Simulation summary

optB86b-vdW on r²SCAN geometries predicts that dissolved Y in RuTi (Pm-3m) (rich limits set by the pure elements or spontaneous vacancies, ignoring other compounds) (remark: the same calculation in r2SCAN missed its lab check; may not be converged with the cell's size; this route is in doubt) has an activation energy for Ru-vacancy-mediated diffusion at equilibrium under Ru-rich conditions, referenced to the most stable site of 9.91 eV and an equilibrium activation energy for diffusion by the Ru vacancy mechanism, relative to its most stable site (Ti-rich limit) of 5.32 eV.

r²SCAN gives dissolved Zr in RuAl (Pm-3m) (rich limits set by the pure elements or spontaneous vacancies, ignoring other compounds) (remark: this method missed its lab check; this route is in doubt) an activation energy for Ru-vacancy-mediated diffusion at equilibrium under Ru-rich conditions, referenced to the most stable site of 5.70 eV, an equilibrium activation energy for diffusion by the Al vacancy mechanism, relative to its most stable site (Ru-rich limit) of 5.65 eV, an equilibrium activation energy for diffusion by the Ru vacancy mechanism, relative to its most stable site (Al-rich limit) of 2.46 eV and an activation energy for Al-vacancy-mediated diffusion at equilibrium under Al-rich conditions, referenced to the most stable site of 8.11 eV.